Q: What does PBEsol on HSE06 geometries give for W replacing Hf (WHf) in monoclinic HfO₂ (charge +1, spin 1/2, about C1 symmetry, nucleus: Hf with 7 O at 2.03 to 2.23 Å, 3.92 Å from the atom with the most spin)?
A: The Voronoi atomic spin population ρ is 0.008 electrons.

Task: estimate the HSE06//r2SCAN+rVV10 result for the reaction HCl(g) → Cl(surface) + 1/2 H2(g) on Cl-terminated Si(111) (one Cl per top Si atom) with 6.9 Cl per nm² additionally adsorbed (A = 1.15 nm² per surface cell) (remark: r2SCAN+rVV10 missed its lab check on metals; a rebuilt layer, which a real surface needn't reach).
Answer: integral reaction energy at this coverage, averaged from zero coverage -0.09 eV

Task: estimate the PBEsol on r2SCAN geometries result for Si-site Al at a (110) planar stacking fault (SF) in tetragonal MoSi₂ [I4/mmm] (rigid-body shift (1/4)[11̄1]) (remark: not checked against measurements).
Answer: E_seg at the site nearest the fault plane, negative for binding -0.120 eV

Task: estimate the detailed balance with unit sticking on rev-vdW-DF2 result for CH₃CH(CH₃)CH₂CH(CH₃)CH₃ on Ru(101̄5) (remark: this method missed its lab check on binding energies).
Answer: log10 k_des (s⁻¹) at 200 °C 5.6, log10 k_des (s⁻¹) at 300 °C 7.6 and log10 k_des (s⁻¹) at 400 °C 9.0

Q: What does HISS give for N on Si's site near the interface of Al2O3 on Si(001) (at a depth of 3.5 Å in Si, measured from interface 1 between its upper (001) face and Al₂O₃) (remark: one site in one model; the same calculation in HSE06 missed its lab check)?
A: The (0/-1) charge transition level above the Si VBM is 1.20 eV.

Task: estimate the ωB97M-V/SMD//B3LYP-D4 result for Si-O bond breaking by H₃PO₄ in the water-solvated Si(CH₃)(OH)₂-OSi(OH)₃ cluster model of a low-permittivity organosilicate (3 additional explicit H₂O, etchant at 1 mol L⁻¹, associative reaction path) (remark: this method missed its lab check).
Answer: gas-phase electronic contribution to the activation free energy at 25 °C -45.6 kJ/mol, continuum solvation correction ΔΔG_solv to the free-energy barrier at 25 °C 59.3 kJ/mol, zero-point energy contribution to the Gibbs free energy of activation at 25 °C 8.4 kJ/mol, ΔH_therm contribution to ΔG‡(25 °C) -5.4 kJ/mol and −TΔ‡S (25 °C) 68.4 kJ/mol

Q: What does r2SCAN ΔSCF on HSE06 geometries give for a Si atom (bonded to 4 O at 1.57 to 1.74 Å; 2.2 Å from the defect's centre; 1.6 Å into the amorphous SiO2 from the interface) at an O vacancy (charge +2; 3.1 Å into the amorphous SiO2 from the interface) in a stack of bilayer of a-HfO₂ on top of a-SiO₂ (remark: atoms' shifts narrowly missed their lab check; one small model of the interface; includes a wider rearrangement of the stack; the frozen core made Si's shifts 12% too large in test molecules; not converged with the cell's size)?
A: The EB(Si 2p, with defect) − EB(Si 2p, same atom without defect) is 0.29 eV.

Task: estimate the HSE06 on r2SCAN+rVV10 geometries result for an M-phase (P21/c) ZrO₂ (100) film with 6 layers of metal ions and vacuum on both sides (O adatoms bound as peroxide, 2 per 28 Å² on each surface) (remark: not checked against measurements).
Answer: E_surf (mean of both faces, relative to the crystal and free O2 at 0 K) 2.09 J/m2, energy measured from the monoclinic (P21/c) bulk and a reservoir of free O₂ at 0 K 602.9 meV per cation, ΔE per O added as peroxide (from bare film + O₂, ΔE < 0 favourable) 0.405 eV, magnitude of the vacuum-level offset between the two faces 0.01 eV and ionization energy shift with respect to the bare film (referenced to the bulk band edge, average of both faces) 1.49 eV

Task: estimate the HSE06-D3//r2SCAN+rVV10 result for SF₆ on hydroxylated hexagonal La₂O₃(0001) at 10.0 OH nm⁻² (non-dissociative adsorption, θ = 0.83 nm⁻²) (remark: not checked against measurements; one of several forms of this termination; the surface is metastable, as it has a lower form; at best metastable, as a reacted form is lower in r2SCAN+rVV10).
Answer: binding energy to the surface (negative if bound) -0.35 eV

Task: estimate the r2SCAN result for a Ga atom (with a share of the trapped electrons; neighbours O at 1.83, 1.86 and 1.87 Å; nearest metal In at 2.75 Å; 1.43 Å from the defect) at an O vacancy holding one H (charge -1; as H on metal; the missing O was bonded to 1 In, 1 Ga and 1 Zn; nearest metals Ga at 1.4 Å, In at 1.7 Å, Zn at 2.2 Å, Zn at 3.3 Å and In at 3.5 Å) in InGaZnO₄ in the amorphous phase (remark: a learned potential made the glass; metals trap two of the electrons, and in HSE06 such forms are almost never as stable as charge +1).
Answer: sphere-projected s population difference for the same atom (defective minus defect-free) 0.06

Task: estimate the DD-PBE0 on r2SCAN+rVV10 geometries result for a (101) superlattice of rutile TiO2 and SnO2 (2 and 1 cation planes in turn, stress-free, space group P21/c) (remark: not checked against measurements; the rutile cell can't hold a distortion that may lower it).
Answer: calculated band gap Eg 3.76 eV

Task: estimate the binary-encounter-Bethe (BEB) theory on Hartree-Fock orbitals with an ωB97M-V threshold result for gaseous GeCp2 (name: bis(cyclopentadienyl)germanium) (remark: not checked against measurements).
Answer: maximum total EI cross section 25.8 Å² and electron energy E_max at peak ionization cross section 69 eV

Task: estimate the rev-vdW-DF2 on r2SCAN+rVV10 geometries result for single Mg atom on freestanding 1H-MoTe₂ monolayer with one Te vacancy in the top Te layer (remark: not checked against measurements; assumes that the spin changes freely).
Answer: through-layer migration barrier for an atom landing on the upper face, relative to its landing site 2.97 eV and ΔE‡ for upward passage through the sheet, relative to the landing site on the lower face 1.36 eV

Task: estimate the transition-state theory on ωB97M-V//r2SCAN+rVV10 result for isopropoxodimethylaluminium adsorbed on a full inhibitor layer of acetic acid (bound by AcOH + OH* → C2H3O2* + H2O; 5.4 per nm²), less one molecule per cell, on amorphous Al₂O₃ with 7.2×10¹⁴ OH/cm² (slab cell with a surface area of 1.11 nm²) (remark: not checked against measurements; one patch of a glass that a learned potential made; the reference layer relaxed to a lower form; the slab has a lower form; with estimated vibrations).
Answer: Arrhenius activation energy Ea,des for desorption of the intact molecule, T = 250 °C 1.69 eV, log10(k_des/s⁻¹) for molecular desorption at 150 °C 1.4, log10(k_des/s⁻¹) for molecular desorption at 250 °C 5.2 and log10(k_des/s⁻¹) for molecular desorption at 350 °C 7.8

Task: estimate the HSE06 (relaxed in HSE06) + transition-state theory with r2SCAN prefactors result for oxygen vacancy in amorphous indium–gallium–zinc oxide (In:Ga:Zn atomic ratio 1:4:1) (174-atom supercell, sample 3) (remark: a learned potential made the glass; not checked against measurements).
Answer: activation energy of the defect's diffusivity at charge +2, 100 to 400 °C 1.54 eV and base-10 logarithm of the diffusivity prefactor D0 in cm²/s in the +2 charge state, 100–400 °C -0.6

Q: What does HSE06 give for Hg replacing Ga (HgGa) in beta-Ga₂O₃ (energetically preferred configuration in each charge state) (remark: the supercell may bias an open shell's anisotropy; not checked against measurements)?
A: The ε(0/-1) − E_VBM at ΔV/V = -1.5% (hydrostatic) is 1.662 eV, the ε(0/-1) − E_VBM at ΔV/V = +1.5% (hydrostatic) is 1.572 eV, the ε(0/-1) − E_VBM at -2% biaxial (001) strain is 1.725 eV, the ε(0/-1) − E_VBM at +2% biaxial (001) strain is 1.398 eV, the thermodynamic transition level ε(0/-1) relative to the valence band maximum, uniaxial stress along [100] giving -1% strain is 1.651 eV and the thermodynamic transition level ε(0/-1) relative to the valence band maximum, uniaxial stress along [100] giving +1% strain is 1.581 eV.

Task: estimate the transition-state theory on rev-vdW-DF2//r2SCAN+rVV10 result for MoCl5 adsorbed on a full inhibitor layer of trimethylamine (bound by NMe3 → C3H8N* + ½ H2; 3.3 per nm²), less one molecule per cell, on clean molybdenum (110) surface (1.54 nm² supercell, gas pressure 10 Pa) (remark: not checked against measurements; with estimated vibrations).
Answer: log10 of the equilibrium fractional coverage of the molecular (non-dissociated) precursor state at 400 °C, ignoring its reactions 0.0

Q: What does scalar-relativistic r2SCAN give for a neutral Ar atom interacting with a neutral Zr atom in vacuum (head-on approach along the lowest potential curve found, at the stated c.m. energy) (remark: not checked against measurements; r2SCAN's free Zr atom has a configuration that isn't the lowest in CCSD(T))?
A: The apsis of the collision at 1 eV is 2.271 Å, the apsis of the collision at 3 eV is 2.009 Å, the apsis of the collision at 10 eV is 1.692 Å, the apsis of the collision at 30 eV is 1.390 Å and the apsis of the collision at 100 eV is 1.071 Å.

Task: estimate the transition-state theory with Eckart tunneling on r2SCAN-D4//ωB97X-D3(BJ) result for the gas-phase reaction HfCpCl3 + cyclo[CH2SiH2CH2SiH2] → Hf(CH2SiH2CH2SiH2(cyclo[CHCHCHCHCH]))Cl3 (second reactant: a molecular model of a carbosilane ring of two Si; surface modeled: a low-k organosilicate) (remark: not checked against measurements; another of the model's groups binds in the highest saddle, which may lie too low).
Answer: base-10 logarithm of the limiting high-pressure rate constant k∞ in cm³ molecule⁻¹ s⁻¹ at 100 °C -44.5, base-10 logarithm of the limiting high-pressure rate constant k∞ in cm³ molecule⁻¹ s⁻¹ at 200 °C -38.5, base-10 logarithm of the limiting high-pressure rate constant k∞ in cm³ molecule⁻¹ s⁻¹ at 300 °C -34.6 and base-10 logarithm of the limiting high-pressure rate constant k∞ in cm³ molecule⁻¹ s⁻¹ at 400 °C -31.8

Q: What does r2SCAN give for In₂O₃:Ti (Ia-3, [Ti] = 9.5×10²⁰ cm⁻³, 3.12% of In sites) (periodic array of neutral dopants, site beside 6 O, at the undoped r2SCAN lattice, site symmetry 2) (remark: not checked against measurements; another form is close in energy, and other methods may prefer it)?
A: The mean radius R1 of the first coordination shell of Ti is 2.024 Å, the minimum nearest-neighbour distance of Ti is 1.938 Å, the d_max(Ti–NN) is 2.157 Å, the Ti off-centering distance is 0.04 Å, the avg. NN bond length of the replaced host atom (undoped) is 2.189 Å and the average relative lattice constant change expected on relaxing the supercell is -0.080 %.

Task: estimate the ωB97M-V//r2SCAN+rVV10 result for the reaction O-[C5H13O2Si]* + HfI4 → O-HfI3* + [C5H13O2Si]I at a full inhibitor layer of trimethoxy(propyl)silane (bound by Si(nPr)(OMe)3 + H* → SiC5H13O2* + CH4O; 2.8 per nm²) on amorphous SiO₂ with 4.1×10¹⁴ OH/cm² (slab cell with a surface area of 1.45 nm²) (remark: not checked against measurements; a higher saddle may lie on the way; an unconfirmed saddle; one patch of a glass that a learned potential made; the slab has a lower form).
Answer: apparent activation energy relative to the separated reactants 1.93 eV and barrier height measured from the adsorbed state 2.54 eV

Task: estimate the r2SCAN+rVV10 result for a single Pd adatom on the Ta(110) surface (remark: this method missed its lab check on barriers).
Answer: minimum activation energy for surface diffusion by hopping 0.521 eV

Q: What does scalar-relativistic CCSD(T) give for a neutral Be atom interacting with a neutral S atom in vacuum (head-on approach along the lowest potential curve found, at the stated c.m. energy) (remark: not checked against measurements)?
A: The apsis of the collision at 1 eV is 1.338 Å, the apsis of the collision at 3 eV is 1.276 Å, the apsis of the collision at 10 eV is 1.137 Å, the apsis of the collision at 30 eV is 0.926 Å, the apsis of the collision at 100 eV is 0.633 Å and the apsis of the collision at 300 eV is 0.433 Å.

Task: estimate the transition-state theory on r2SCAN+rVV10 result for the reaction MoCl5 → MoCl4* + Cl* at a full inhibitor layer of methanethiol (bound by MeSH → CH3S* + ½ H2; 6.2 per nm²), less one molecule per cell, on bare TiN(100) (1.78 nm² cell, gas at 10 Pa) (remark: not checked against measurements; from a constrained structure, not a true saddle; its electronic state is in doubt; other bonds change too; the adsorbed precursor is ionized, so this holds only at about one per cell; the product can fall back, so it assumes a further step that takes 1 s; the rate leaves out the wait in a deeper state, so may be far too fast; the top may be a constrained point on the way into the layer; with estimated vibrations).
Answer: log10(net TOF / s⁻¹) at 250 °C, without competing reactions 4.1, log10(net TOF / s⁻¹) at 400 °C, without competing reactions 3.6 and log10(net TOF / s⁻¹) at 550 °C, without competing reactions 0.3